DFT results

harmonic transition-state theory on optB88-vdW//rev-vdW-DF2 gives the reaction CH3OH* → CH2OH* + H* on Mo(321) precovered with 1.2 C6H6 per nm² (1.67 nm² cell) (remark: the same calculation in rev-vdW-DF2 missed its lab check on clean surfaces' barriers) a log10 of the forward rate constant in s⁻¹ at 200 °C of 5.8, a log10 of the forward rate constant in s⁻¹ at 300 °C of 6.9, a log10 of the forward rate constant in s⁻¹ at 400 °C of 7.6 and a log10(k$_{rev}$/s⁻¹) at 300 °C, per site at unit coverages of 1.1.

harmonic transition-state theory on rev-vdW-DF2 predicts that cyclo[C(CH$_{2}$CH$_{3}$)CH$_{2}$CH$_{2}$CH$_{2}$CH]* → cyclo[C(CH$_{2}$CH$_{3}$)CH$_{2}$CH$_{2}$CHCH]* + H* on Ir(100) (remark: this method missed its lab check on barriers) has a log10 of the forward rate constant in s⁻¹ at 200 °C of 10.0, a log10 of the forward rate constant in s⁻¹ at 300 °C of 10.5, a log10 of the forward rate constant in s⁻¹ at 400 °C of 10.9, a log10(k$_{rev}$/s⁻¹) at 300 °C, per site at unit coverages of 5.4 and a base-10 logarithm of the reactive sticking coefficient at 300 °C of 0.0.

harmonic transition-state theory on optB88-vdW//rev-vdW-DF2 predicts that the Langmuir–Hinshelwood step Rh(CH$_{2}$CHCH$_{2}$)$_{3}$* + H* → Rh(CH$_{2}$CHCH$_{2}$)$_{2}$* + CH$_{3}$CHCH$_{2}$* on the (211) surface of Rh precovered with 11.2 H per nm² (1.78 nm² cell) (remark: the same calculation in rev-vdW-DF2 missed its lab check on clean surfaces' barriers; a lower path, on which other bonds change too, may exist; the barrier may be too low, as DFT didn't follow the whole path; may be too fast, as any rise to the separated fragments isn't counted) has a 200 °C forward rate constant per site at unit coverages, log10(k/s⁻¹) of 9.7, a 300 °C forward rate constant per site at unit coverages, log10(k/s⁻¹) of 10.5 and a 400 °C forward rate constant per site at unit coverages, log10(k/s⁻¹) of 11.1.